Simulation summary

Task: estimate the DFT (r2SCAN) result for Ga at the Σ11 (332) symmetric tilt grain boundary about [1-10] in bcc Mo (one solute per 0.93 nm² of GB, occupying the most loosely packed Mo site) (remark: this method missed its lab check).
Answer: segregation energy from a substitutional site in bulk Mo (negative if bound) -0.15 eV

Task: estimate the DFT-PBEsol result for Pd at the coincidence interface of Mo(110) with TiN(001) (one solute atom per 0.84 nm², matched at 12:10 surface cells, rotated by 26.2°, TiN strained by -1.9% and -4.1%) (remark: not checked against measurements; an idealized interface, with no sites tried inside the TiN).
Answer: segregation energy from a substitutional site in bulk Mo (negative if bound) (most stable site) -1.20 eV